First-principles data

## Sn4S5Se3 [R3m], neutral S-on-Se antisite, 24-atom cell, from the pure elements
PET-OMat-S (machine-learned potential) results
formation energy: -0.04 eV

## ordered Hf0.5Zr0.5N [P-6m2, #187]
SevenNet-l3i5 (machine-learned potential) results
volume: 12.0 Å³ per atom

## (11-20)-oriented C1 Ge1 Si2 surface [P63mc, #186], film thickness 6.9 Å
optB88-vdW results
surface energy: 0.44 J/m²

## ordered Hf0.75Ti0.25O2 [I-42m, #121], neutral missing oxygen atom (4-fold site), cell size N_atoms = 24
DFT (LDA) results
calculated widest gap near the Fermi level: 2.692 eV
calculated gap between filled and empty levels: 0.406 eV